Compound	Space group	Theory	Net magnetic moment [μB per atom]
AcSnGe	Imma	r2SCAN meta-GGA	0.00
Tl2NpO4 (thallium neptunium oxide)	No. 139	r2SCAN meta-GGA	0.00